Computed values

compound & case & method & remark & result \\
\hline
amorphous In-Ga-O with In:Ga = 2:1 & In atom (bonded to 6 O at 2.11 to 2.28 Å), pristine structure from quench run 7 & r2SCAN with semicore states & such values missed their lab check, which had only other elements; a learned potential made the glass; the sign means little, as η is near 1 & ¹¹⁵In quadrupolar coupling constant C_Q 156 MHz \\
amorphous In-Zn-O with In:Zn = 1:2 & In atom (bonded to 5 O; 3.94 Å from the defect) at an O vacancy (charge +2; the missing O was bonded to 2 In and 2 Zn; nearest metals Zn at 2.1 Å, Zn at 2.3 Å, In at 2.4 Å, In at 2.4 Å and Zn at 2.8 Å) & LAK on r2SCAN geometries & such values missed their lab check, which had only other elements; a learned potential made the glass; includes a lasting rearrangement of the glass & ¹¹⁵In quadrupolar coupling constant C_Q 163 MHz \\
amorphous In-Ga-Zn oxide (In:Ga:Zn = 4:1:1) & In atom (bonded to 5 O; 3.00 Å from the defect) at an O vacancy with one H 3.7 Å away (charge -1; as H on metal; the missing O was bonded to 4 In; the metals nearest to the vacant site are Ga at 1.7 Å, In at 1.7 Å, In at 1.8 Å, In at 3.2 Å and Zn at 3.6 Å) & LAK on r2SCAN geometries & such values missed their lab check, which had only other elements; a learned potential made the glass; it may ionize in a larger cell; metals trap two of the electrons, and in HSE06 such forms are almost never as stable as charge +1; the sign means little, as η is near 1 & ¹¹⁵In quadrupolar coupling constant C_Q -376 MHz \\
amorphous In-Zn-O with In:Zn = 5:1 & In atom (bonded to 6 O; 3.92 Å from the defect) at an O vacancy (charge 0; the missing O was bonded to 3 In; nearest metals In at 1.7 Å, In at 1.8 Å, In at 2.1 Å, In at 3.5 Å and In at 3.8 Å) & r2SCAN meta-GGA & such values missed their lab check, which had only other elements; a learned potential made the glass; it may ionize in a larger cell & ¹¹⁵In quadrupolar coupling constant C_Q 185 MHz; asymmetry η$_Q$ of the quadrupole coupling tensor 0.89 \\
amorphous In-Ga-Zn oxide (In:Ga:Zn = 2:3:1) & In atom (bonded to 5 O; to 6 O without the defect; 2.83 Å from the defect) at an O vacancy with one H 3.4 Å away (charge -1; as H on metal; the missing O was bonded to 2 In, 1 Ga and 1 Zn; the metals nearest to the vacant site are In at 1.5 Å, In at 1.8 Å, In at 2.6 Å, In at 2.8 Å and Ga at 3.4 Å) & LAK on r2SCAN geometries & such values missed their lab check, which had only other elements; a learned potential made the glass; metals trap two of the electrons, and in HSE06 such forms are almost never as stable as charge +1 & ¹¹⁵In quadrupolar coupling constant C_Q -219 MHz \\
amorphous In-Ga-Zn-O (In:Ga:Zn = 2:1:1) & In atom (bonded to 4 O at 2.01 to 2.11 Å), pristine structure from quench run 8 & r2SCAN with semicore states & such values missed their lab check, which had only other elements; a learned potential made the glass & ¹¹⁵In quadrupolar coupling constant C_Q -207 MHz \\
amorphous In2O3 & In atom (bonded to 6 O at 2.12 to 2.23 Å) (the higher in coupling of 2 such), defect-free, quenched sample 6 & LAK on r2SCAN geometries & such values missed their lab check, which had only other elements; a learned potential made the glass & ¹¹⁵In quadrupolar coupling constant C_Q 95 MHz \\
amorphous In-Zn-O with In:Zn = 1:5 & In atom (with a share of the trapped electrons; neighbours O at 2.15, 2.22, 2.25 and 2.49 Å; nearest metal Zn at 2.61 Å; 2.44 Å from the defect) at an O vacancy holding one H (charge -1; as H on metal; the missing O was bonded to 2 In and 2 Zn; nearest metals Zn at 1.8 Å, In at 2.3 Å, In at 2.4 Å, Zn at 2.7 Å and Zn at 3.6 Å) & HSE06 on r2SCAN geometries & such values missed their lab check, which had only other elements; a learned potential made the glass; it may ionize in a larger cell; metals trap two of the electrons, and in HSE06 such forms are almost never as stable as charge +1 & ¹¹⁵In quadrupolar coupling constant C_Q -345 MHz; asymmetry η$_Q$ of the quadrupole coupling tensor 0.62 \\
amorphous In-Ga-O with In:Ga = 1:1 & In atom (bonded to 5 O; 3.36 Å from the defect) at an O vacancy with one H 4.3 Å away (charge -1; as H on metal; the missing O was bonded to 1 In and 2 Ga; the metals nearest to the vacant site are Ga at 1.6 Å, Ga at 1.7 Å, In at 1.8 Å, Ga at 2.7 Å and Ga at 4.2 Å) & r2SCAN meta-GGA & such values missed their lab check, which had only other elements; a learned potential made the glass; metals trap two of the electrons, and in HSE06 such forms are almost never as stable as charge +1 & ¹¹⁵In quadrupolar coupling constant C_Q -223 MHz; asymmetry η$_Q$ of the quadrupole coupling tensor 0.81 \\
amorphous In-Ga-Zn-O (In:Ga:Zn = 3:1:1) & In atom (bonded to 4 O; 2.95 Å from the defect) at interstitial H (charge -1; as H on metal; nearest metals In at 1.9 Å, In at 2.2 Å, Ga at 2.8 Å, Zn at 2.9 Å and In at 2.9 Å) & HSE06 on r2SCAN geometries & such values missed their lab check, which had only other elements; a learned potential made the glass; usually not the lowest form at this charge & ¹¹⁵In quadrupolar coupling constant C_Q 217 MHz \\
amorphous In-Ga-O with In:Ga = 1:2 & In atom (bonded to 6 O; 3.26 Å from the defect) at interstitial H (charge +1; as a hydroxyl; nearest metals Ga at 2.4 Å, Ga at 2.5 Å, In at 2.6 Å, Ga at 2.9 Å and In at 3.3 Å) & HSE06 on r2SCAN geometries & such values missed their lab check, which had only other elements; a learned potential made the glass; includes a lasting rearrangement of the glass & ¹¹⁵In quadrupolar coupling constant C_Q 166 MHz \\
amorphous In-Ga-Zn oxide (In:Ga:Zn = 3:2:1) & In atom (bonded to 6 O at 2.14 to 2.34 Å), defect-free, quenched sample 6 & r2SCAN with semicore states & such values missed their lab check, which had only other elements; a learned potential made the glass & ¹¹⁵In quadrupolar coupling constant C_Q 155 MHz \\